Computed values

When NiCoFe2 (Pmmm) is calculated with MACE-MPA-0 (machine-learned potential), the lowest optical phonon at the zone centre (negative if imaginary) is 109.7 cm⁻¹. When Ag3Sb (Pmmn) is calculated with PBE+D3(BJ), the theoretical band gap is 0.00 eV. Experiment gives Ag3Sb (phase not stated) a band gap of 0 eV (metallic, no gap). We ran PET-MAD-S 1.6 (machine-learned potential) on Ti3GaBe2 (P-3m1) and found that its volume is 13.6 Å³/atom. We ran DFT (PBEsol) on ZnMg3Se3S (Amm2) (remark: doubtful: the cell and its end members may not have kept one structure) and found that its energy of mixing from Mg3ZnS4 and Mg3ZnSe4 in the Cmmm structure is 11.43 meV/atom. We ran DFT (PBE) on GaIn5P6 (P31m) and found that its volume is 25.4 Å³/atom. When the (1 1 1) surface plane of antifluorite lithium telluride (Fm-3m) (11.3 Å slab) is calculated with DFT (PBE), the electron affinity is 1.72 eV. We ran revPBE on MnCaF4 (I4/mcm) and found that its largest spin moment on one atom is 4.678 μB. When the point defect C_N (next to 2 Hf and 4 Ti) in TiHfN2 (P4/mmm) (25% C-doped) is calculated with SCAN, the density of states within about 0.4 eV of the Fermi level is 0.337 states/eV per atom. When a sheet of Pt2Pd2Se4TeS3 is calculated with DFT (PBEsol) (remark: doubtful), the ionization energy is 5.47 eV. When the (1 0 0) surface plane of PdCo3 (Imm2) (7.7 Å slab) is calculated with DFT (PBE), the work function is 4.40 eV. When the (11-20) surface plane of AlBAs2 (R3m) (5.6 Å slab) is calculated with revPBE+D3(BJ), the work function is 4.91 eV. We ran r2SCAN meta-GGA on Ga2InAsP2 (Cc) and found that its hole mass (harmonic mean over directions) is 0.191 m_e and its energy of mixing from Ga3AsP2 and In3AsP2 in the Cc structure is 17.64 meV/atom. We ran DFT (PBEsol) on aluminum niobate (Pnc2) and found that its energy of formation is -2.86 eV/atom. We ran DFT (PBEsol) on Ta2V (Fmmm) and found that its volume is 16.3 Å³/atom. We ran DFT (PBEsol) on the (0 1 0) surface plane of Sn2GeSi (Cm) (5.5 Å slab) (remark: doubtful) and found that its density of states within about 0.2 eV of the Fermi level is 0.538 states/eV per atom. When BiSbSeTe2 (Cm) is calculated with r²SCAN+D3(BJ), the lattice constant a is 7.366 Å, the lattice constant b is 4.250 Å and the lattice constant c is 20.44 Å. When body-centered cubic potassium is calculated with DFT (PBE) (remark: doubtful), the lattice constant a is 5.281 Å, the mean distance to the nearest neighbour is 4.573 Å and the mean distance from K to its 8 nearest neighbours is 4.573 Å. Experimentally, it has a = 5.2 Å. We ran CHGNet 0.3.0+D3(BJ) (machine-learned potential) on Zn9Hg9P2S16 (Cm) (middle pair) and found that its interaction energy of the pair (negative for attraction) is -0.114 eV. We ran DFT (PBE) on the (0 0 1) surface plane of θ-alumina (C2/m) (11.0 Å slab) and found that its mean distance to the nearest neighbour is 1.778 Å, its distance between the film's outermost nuclei is 9.939 Å and its shortest distance between two atoms is 1.717 Å. When the (1 0 0) surface plane of Ga2Nb3 (P4/mbm) (6.9 Å slab) is calculated with PET-OMat-S (machine-learned potential), the surface energy is 2.40 J/m2. We ran LAK on NbTa2C3 (Fmmm) and found that its density of states within about 0.4 eV of the Fermi level is 0.282 states/eV per atom. When Ta3ZrSi2Ge2 (Fmmm) is calculated with DFT (PBE), the energy of formation is -0.23 eV/atom. When the (0 0 1) surface plane of WGeSi (Cmcm) (11.5 Å slab) is calculated with PW91, the density of states within about 0.2 eV of the Fermi level is 0.586 states/eV per atom. When TaNb2CN2 (P3m1) is calculated with PET-OMat-S (machine-learned potential), the elastic constant C44 is 167.9 GPa and the Poisson's ratio (Hill average) is 0.242.